First-principles data

* alpha-alumina (R-3c), antimony-for-aluminum substitution, q = +1, S = 1/2, approximately C3 symmetry: HSE (remark: this charge is never the stable one) combined contribution of all aluminum atoms to the net spin magnetisation 0.00 electrons, combined contribution of all oxygen atoms to the net spin magnetisation 0.66 electrons, combined contribution of all antimony atoms to the net spin magnetisation 0.34 electrons